DFT results

Compound	Space group	Theory	Remark	Elastic Debye temperature θ_D [K]
KRb2Cu3As2	R-3m	HISS	-	148.6
calcium metatantalate	P-31m	PBEsol	-	387.0
CdScS2	R-3m	LDA	-	318.3
LaPdAs2	R-3m	r2SCAN	doubtful: it relaxed to a cell whose proportions differ from the given one's by over 8%	138.9
Hf3TaC4	Pmmm	r2SCAN	-	580.0
Sc2S2O6ClF	Pm	PBEsol	-	390.6
K2ScInO4	P2/m	PBEsol	-	489.4
MgZnSiO4	Imma	PBEsol	-	709.5
Ti2WAl	P4/mmm	PBEsol	-	415.0
InAl3P2Sb2	Cmm2	PET-MAD-S 1.6 (machine-learned potential)	-	312.2
Na2Be2PAs	P-6m2	PBEsol	-	474.1
Rb2HgBr3Cl	Cm	PBEsol	-	124.7
ZrAuAl	P-6m2	HSE06	-	349.9
CdYSn2	P4/mmm	PBEsol	-	210.9
W2VSi6	C222	PBEsol	-	625.5
In4SSe	C2/m	rVV10	-	163.7
Ba2SrO3	Immm	PBEsol	-	331.1
NaTlS	P3m1	N12	-	124.6
ZnY3N	Pmmm	HSE06	-	262.6
Cs2Mg2CuAgSe4	C2/m	PBEsol	-	162.8
HfTi2Rh2NiAl3	Amm2	PBEsol	-	424.4
ScAsO3	R3m	PBEsol	-	387.6
BePbSn2Te4	P2/m	PBEsol	-	200.5
SrIn4AgPd2	Immm	HSE06	-	221.3
TiMo5CuAg	Pmm2	PBEsol	-	385.3
CsRbS	P42/mmc	PBEsol	-	135.3
Ga2AlN2P	Cm	PET-OMAD-S (machine-learned potential)	-	578.3
MgGe2HgTe4	P2/m	r2SCAN	-	200.7
SrSnP2O8	P-3	HISS+SOC	-	392.9
Ti2Sn3C5	P3m1	PBEsol	-	476.7
YRhH6	R-3m	PBEsol	-	519.2
WIn2PO8	Cmmm	PBEsol	-	527.6